Calculated properties

trigonal CaBi2O6 (space group No. 162), V_O^0, supercell size: 27 atoms, reference: pure elements / MS-B86bl (remark: doubtful: it includes the strain energy of another functional's geometry) / E_f 1.44 eV
TiTa3Co7Cu (space group P3m1), neutral Co-on-Ta antisite (next to 12 Co, 3 Ta and 1 Ti), 36-atom cell, from the pure elements / PET-OMat-S (machine-learned potential) / E_f 0.46 eV
rhombohedral antimony phosphide (SbP) (space group No. 160), V_Sb^0, supercell size: 32 atoms, chemical potential limit: Sb-rich / r2SCAN+D3(BJ) (remark: doubtful) / E_f 1.82 eV
tetragonal Pd6AuAg (space group No. 123), Ag_Au^0, supercell size: 32 atoms, reference: pure elements / DFT-HSE06 (remark: doubtful: it includes the strain energy of another functional's geometry) / E_f 0.04 eV
hexagonal LaFe (space group No. 194), V_La^0, supercell size: 32 atoms, chemical potential limit: Fe-rich / DFT-r2SCAN (remark: doubtful: it includes the strain energy of another functional's geometry) / E_f 3.06 eV
trigonal Ca3LaPt8 (space group No. 156), V_Pt^0 (site 1 of 4), supercell size: 36 atoms, reference: pure elements / PET-OMat-S (machine-learned potential) / E_f 1.45 eV
tetragonal MgY2Pd3Al4 (space group No. 115), V_Pd^0 (8-fold site), supercell size: 40 atoms, reference: pure elements / DFT (LDA) (remark: doubtful: it includes the strain energy of another functional's geometry) / E_f 2.49 eV
hexagonal CaPdO3 (space group No. 182), V_Pd^0, supercell size: 30 atoms, reference: pure elements / MACE-MPA-0 (machine-learned potential) / E_f 3.62 eV
Ca2RhAl3 (space group P63/mmc), neutral Al-on-Rh antisite, 36-atom cell, from the pure elements / DFT-HSE06 (remark: doubtful: it includes the strain energy of another functional's geometry) / E_f 1.55 eV
SnGe9 (space group Imm2), neutral O interstitial, 30-atom cell, Ge-rich / DFT-HSE06 (remark: doubtful: it includes the strain energy of another functional's geometry) / E_f -1.25 eV
rhombohedral CrTi2NbN4 (space group No. 160), V_N^0 (next to 6 Ti), supercell size: 32 atoms, reference: pure elements / DFT-r2SCAN / E_f 2.92 eV
tetragonal LaIrCoP2 (space group No. 119), C_i^0, supercell size: 25 atoms, reference: pure elements / DFT-HSE06 (remark: doubtful: it includes the strain energy of another functional's geometry) / E_f 0.45 eV